Simulation summary

PBE0-D3(BJ)/SMD//B3LYP-D4 run on Si–N bond cleavage by aqueous NH2O⁻ in the silicon nitride cluster model Si(NH2)3-NHSiH3, plus 3 explicit H2O, etchant conc. 1 M, proceeding associatively (remark: this method missed its lab check) finished: Gibbs energy of the reactant complex relative to the separated reactants (25 °C) = 11.4 kJ/mol, Gibbs energy of the first transition state relative to the separated reactants (Si-O forms, 25 °C) = 48.5 kJ/mol, Gibbs energy of the first intermediate relative to the separated reactants (adduct, 25 °C) = 29.3 kJ/mol, Gibbs energy of the second transition state relative to the separated reactants (H transfer, 25 °C) = 56.4 kJ/mol, Gibbs energy of the second intermediate relative to the separated reactants (adduct, 25 °C) = 61.2 kJ/mol, Gibbs energy of the product complex relative to the separated reactants (25 °C) = 7.0 kJ/mol
ωB97M-V/SMD//B3LYP-D4 run on Si-N bond scission by aqueous HF in Si(OH)3-N(SiH3)2 (a model cluster for Si3N4), plus 3 explicit H2O, etchant conc. 1 M, proceeding associatively (remark: this method missed its lab check) finished: Gibbs energy of the reactant complex relative to the separated reactants (25 °C) = 19.3 kJ/mol, Gibbs energy of the first transition state relative to the separated reactants (Si-F forms and 2 H transfers, 25 °C) = 60.7 kJ/mol, Gibbs energy of the first intermediate relative to the separated reactants (adduct, 25 °C) = 42.8 kJ/mol, Gibbs energy of the second transition state relative to the separated reactants (H transfer, 25 °C) = 61.9 kJ/mol, Gibbs energy of the second intermediate relative to the separated reactants (adduct, 25 °C) = 13.5 kJ/mol, Gibbs energy of the third transition state relative to the separated reactants (Si-N breaks, 25 °C) = 13.6 kJ/mol
LC-ωPBE-D3(BJ)/SMD//B3LYP-D4 run on Nb–N bond cleavage in NbO(OH)2-NHNbO(OH)2 (a cluster model of an oxidized niobium nitride surface) by OH⁻ in aqueous solution, 3 extra explicit H2O, [etchant] = 1 M, hydrolysis pathway (remark: this method missed its lab check; includes the metal's uptake of water; the metal may hold too few waters; forms with a further bridge, which can be much lower, were left out) finished: Gibbs energy of the reactant complex relative to the separated reactants (25 °C) = -120.2 kJ/mol, Gibbs energy of the transition state relative to the separated reactants (Nb-N breaks, 25 °C) = -63.3 kJ/mol, Gibbs energy of the product complex relative to the separated reactants (25 °C) = -149.8 kJ/mol
ωB97M-V/SMD//B3LYP-D4 run on aqueous Si(OSiH3)2F-OSiH3 + H3PO4 + H3O⁺ reaction (Si–O cleavage, SiO2 cluster model), 1 M pre-complexed etchant, +3 explicit H2O, associative route (remark: this method missed its lab check) finished: Gibbs energy of the reactant complex relative to the separated reactants (25 °C) = 19.3 kJ/mol, Gibbs energy of the first transition state relative to the separated reactants (Si-O forms, 25 °C) = 52.0 kJ/mol, Gibbs energy of the first intermediate relative to the separated reactants (adduct, 25 °C) = 43.4 kJ/mol, Gibbs energy of the second intermediate relative to the separated reactants (adduct, 25 °C) = 58.9 kJ/mol, Gibbs energy of the third transition state relative to the separated reactants (Si-O breaks, 25 °C) = 60.8 kJ/mol, Gibbs energy of the product complex relative to the separated reactants (25 °C) = 35.8 kJ/mol
LC-ωPBE-D3(BJ)/SMD//B3LYP-D4 run on Si(OH)3-OAs(OH)2 + HF2⁻ reaction in water (Si–O cleavage, cluster model of arsenic-doped oxide), plus 3 explicit H2O, etchant conc. 1 M, proceeding associatively (remark: this method missed its lab check) finished: Gibbs energy of the reactant complex relative to the separated reactants (25 °C) = 17.5 kJ/mol, Gibbs energy of the first transition state relative to the separated reactants (Si-F forms and H transfer, 25 °C) = 53.8 kJ/mol, Gibbs energy of the first intermediate relative to the separated reactants (adduct, 25 °C) = 35.3 kJ/mol, Gibbs energy of the second transition state relative to the separated reactants (H transfer, 25 °C) = 39.4 kJ/mol, Gibbs energy of the second intermediate relative to the separated reactants (adduct, 25 °C) = 38.0 kJ/mol, Gibbs energy of the third transition state relative to the separated reactants (Si-O breaks, 25 °C) = 40.4 kJ/mol
PBE0-D3(BJ)/SMD//B3LYP-D4 run on aqueous Si(OH)F2-H + H2O reaction (Si-H cleavage), extra explicit H2O: 3, medium: pure water, mechanism: associative (remark: this method missed its lab check) finished: Gibbs energy of the reactant complex relative to the separated reactants (25 °C) = 10.9 kJ/mol, Gibbs energy of the first transition state relative to the separated reactants (Si-O forms, 25 °C) = 24.4 kJ/mol, Gibbs energy of the intermediate relative to the separated reactants (adduct, 25 °C) = 20.2 kJ/mol, Gibbs energy of the second transition state relative to the separated reactants (Si-H breaks and 3 H transfers, 25 °C) = 67.7 kJ/mol, Gibbs energy of the product complex relative to the separated reactants (25 °C) = -77.5 kJ/mol
ωB97M-V/C-PCM//B3LYP-D4 run on the aqueous cleavage of the B-O bond of [BF2(OH)-OH]⁻ by HF, 3 further explicit waters, etchant at 1 mol/L, dissociative path (remark: this method missed its lab check) finished: Gibbs energy of the reactant complex relative to the separated reactants (25 °C) = -2.4 kJ/mol, Gibbs energy of the intermediate relative to the separated reactants (with the bond broken and nothing in its place, 25 °C) = 45.3 kJ/mol, Gibbs energy of the product complex relative to the separated reactants (25 °C) = -21.8 kJ/mol
ωB97M-V/SMD//B3LYP-D4 run on aqueous WO2(OH)-OWO2OH + HF + H3O⁺ reaction (W–O cleavage, WO3 cluster model), with 3 extra waters treated explicitly, 1 mol L⁻¹ preassembled etchant, metal first coordinates the incoming group (remark: this method missed its lab check; includes the metal's uptake of water; the metal may hold too few waters; forms with a further bridge, which can be much lower, were left out) finished: Gibbs energy of the reactant complex relative to the separated reactants (25 °C) = 17.9 kJ/mol, Gibbs energy of the first transition state relative to the separated reactants (W-F forms and H transfer, 25 °C) = 21.8 kJ/mol, Gibbs energy of the first intermediate relative to the separated reactants (with the bond whole and a new group other than water on the metal, 25 °C) = -56.7 kJ/mol, Gibbs energy of the second transition state relative to the separated reactants (H transfer, 25 °C) = -41.5 kJ/mol, Gibbs energy of the second intermediate relative to the separated reactants (with the bond whole and a new group other than water on the metal, 25 °C) = -44.3 kJ/mol, Gibbs energy of the third transition state relative to the separated reactants (W-O breaks, 25 °C) = -7.7 kJ/mol